Calculated properties

Calculations on Co3Si (space group Cmcm) with OFR2 yield a D(E) averaged from about 0.2 eV below to about 0.2 eV above E_F of 0.505 states/eV per atom, a DOS spin polarization near E_F of -8.75 % and a largest local magnetic moment (spin contribution) of 1.695 μ_B. With DFT (LDA), we obtain for Al4GaNP4 (space group Imm2) a m_e* of 0.20 mₑ.